Calculated properties

compound & space group & case & theory & remark & mode frequency (harmonic) [1/cm] & harmonic LVM frequency ω with ³⁰Si instead of ²⁸Si as the defect Si atom [1/cm] & harmonic vibrational frequency with ¹⁸O substituted for ¹⁶O at an O site 1.63 Å from the defect Si atom [1/cm] \\
\hline
monoclinic InGaZnO4 & P2/m, No. 10 & complex of an aluminum atom occupying a gallium lattice site and a silicon atom occupying a gallium lattice site, Ga and Zn ordered in rows, charge +1, C1 but nearly Cs symmetry, local vibrational mode: the highest of 6, mainly a stretch of O-Si & r2SCAN & its lab check passed, but had no case like this & 911 & 899 & 886 \\